Calculated properties

HSE06 gives the neutral H interstitial (H_{i}) in Sc4Pt3Ag (R-3m, #166) (32-atom simulation cell) a density of states N(E) averaged over approximately EF ± 0.4 eV of 0.463 states/eV per atom.
PBEsol gives La7BiSb2N2 (I4/mmm) a C33 of 125.9 GPa, a C44 of 21.61 GPa and a ν_VRH of 0.299.
r2SCAN gives PdNi4S8 (001) (F-43m, #216) (4.7-Å-thick slab) a surface formation energy of 0.3 J m⁻².
HSE06 gives MnFe8 (I4/mmm) a magnetic moment of 2.8 μ_B/atom.